Calculated properties

When CdCs2Cl2F2 (space group I4/mmm) is calculated with r2SCAN+rVV10, the magnetic moment is 0.00 μB per atom.
We ran r2SCAN+rVV10 on Re2ZrSc4C7 (space group Cmmm) and found that its magnetic moment is 0.00 μB per atom.
We ran r2SCAN+rVV10 on Pa2CS3 (space group Pccm) and found that its magnetic moment is 0.00 μB per atom.
When BiSbTe (space group P3m1) is calculated with r2SCAN+rVV10, the magnetic moment is 0.00 μB per atom.
When SnO (space group Pmc2_1) is calculated with optB86b-vdW, the magnetic moment is 0.00 μB per atom.
When BiAcF6 (space group Pm-3) is calculated with r2SCAN meta-GGA, the magnetic moment is 0.00 μB per atom.
When SrTiO3 (space group Ima2) is calculated with r2SCAN meta-GGA, the magnetic moment is 0.00 μB per atom.
We ran r2SCAN meta-GGA on AlZnLi (space group Imma) and found that its magnetic moment is 0.00 μB per atom.
We ran r2SCAN meta-GGA on HfHg (space group P4/mmm) and found that its magnetic moment is 0.32 μB per atom.
We ran r2SCAN meta-GGA on Li2SmCuAs2 (space group P3m1) (remark: 4f moments left out) and found that its magnetic moment is 0.00 μB per atom.
When NiCa6O8 (space group Fm-3m) is calculated with r2SCAN meta-GGA, the magnetic moment is 0.00 μB per atom.
When Rh2YSi (space group R-3m) is calculated with r2SCAN+rVV10, the magnetic moment is 0.00 μB per atom.